PBE+D3 predicts that MgZn5O6 (Cm) (uniaxially strained by -2.4% along [100]) has a conduction-band effective mass of 0.20 mₑ.
r2SCAN+D3(BJ) gives a sheet of Ga2TeSe a conduction-band effective mass of 0.17 mₑ.